DFT results

Crystal & Space group & experiment & Functional & Remark & Result \\
\hline
CaVO2 & C2/m & - & r2SCAN+U & the magnetic order is undecided & largest local moment 2.22 Bohr magnetons; magnetisation μ_0M 0.00 T; E(lowest non-FM order) − E(FM) -119 meV per magnetic atom \\
FeCr(PO4)2 & No. 11 & - & r2SCAN+U & - & largest local moment 3.96 Bohr magnetons; magnetisation μ_0M 0.00 T; E(lowest non-FM order) − E(FM) -35 meV per magnetic atom \\
dysprosium orthoferrite (DyFeO3) & No. 62 & saturation magnetisation 0.0128 T (orthoferrite, weak net moment of canted antiferromagnet) & r2SCAN+U & 4f moments left out & largest local moment 3.93 Bohr magnetons; magnetisation μ_0M 0.00 T; E(lowest non-FM order) − E(FM) -207 meV per magnetic atom \\
GaTiF6 & No. 2 & - & r2SCAN+U & the magnetic order is undecided & largest local moment 0.72 Bohr magnetons; magnetisation μ_0M 0.12 T; E(lowest non-FM order) − E(FM) 0.0 meV per magnetic atom \\
Sc4C2As & No. 63 & - & DFT (r2SCAN) & the magnetic order is undecided & largest local moment 0.17 Bohr magnetons; magnetisation μ_0M 0.00 T; magnitude of the spin polarisation of the Fermi-level density of states 0.00 %; E(lowest non-FM order) − E(FM) -3 meV per magnetic atom \\
Ruddlesden-Popper Sr2MnO4 & - & ordered moment 2.42 μB (K2NiF4 type, for Mn, along c, neutron diffraction) & DFT (r2SCAN) & - & largest local moment 2.42 Bohr magnetons; magnetisation μ_0M 0.00 T; E(lowest non-FM order) − E(FM) -68 meV per magnetic atom \\
Fe4RhSi & No. 123 & - & DFT (r2SCAN) & - & largest local moment 3.12 Bohr magnetons; magnetisation μ_0M 0.00 T; magnitude of the spin polarisation of the Fermi-level density of states 0.00 %; E(lowest non-FM order) − E(FM) -11 meV per magnetic atom \\
Cu6Mn9O20 & No. 12 & - & r2SCAN+U & - & largest local moment 3.46 Bohr magnetons; magnetisation μ_0M 0.92 T; magnitude of the spin polarisation of the Fermi-level density of states 100 %; E(lowest non-FM order) − E(FM) -8 meV per magnetic atom \\